According to r²SCAN, V2MoRh (P4/mmm) has a mean Bader charge (V) of 0.92 e, a mean Bader charge (Mo) of -0.45 e and a mean Bader charge (Rh) of -1.38 e.